DFT results

Formula  Symmetry  System  Functional  Remark  Result  lab value
AgTeS2  Pmn21  +1% equibiaxial strain in (010)  HSE06  -  D(E) averaged from about 0.2 eV below to about 0.2 eV above E_F 0.119 states/eV per atom; strain-induced change in total energy 0.675 meV atom⁻¹; half-trace of the in-plane stress tensor (compression negative) 0.403 GPa  -
PuPt  R-3m  -  MACE-MPA-0 (machine-learned potential)  not the ground state  formation enthalpy -0.41 eV/atom  -
2H-plumbous iodide  -  -  GW (G0W0 from LDA)  -  computed lowest direct band-gap energy E_dir 3.243 eV  band gap 2.32 eV (298 K, direct)
PtFe15  Pm-3m  -  PBEsol  -  mass density 9.336 g cm⁻³; mean nearest-neighbour (NN) spacing 2.434 angstrom; lattice constant a 5.685 angstrom; mean distance d_avg of the 8 nearest atoms from the Pt site 2.517 angstrom  -
In3Al3Sb4As2  P3m1  -  PET-OMat-S (machine-learned potential)  -  bulk elastic modulus 45 GPa  -
MgCdHg4S6  Cm  -  r2SCAN  -  average volume per atom 25.4 Å³ per atom  -
MgSc2GeN4  I-42m  -1.5% strain along [100], no Poisson relaxation  HSE06  -  mean nearest-neighbour (NN) spacing 1.957 angstrom; distance from germanium to the closest atom in its first coordination shell 1.875 angstrom; longest Ge bond length in the first coordination shell 1.875 angstrom  -
LaPo (lanthanum polonide)  Fm-3m  -  PBEsol  -  average volume per atom 35.0 Å³ per atom  -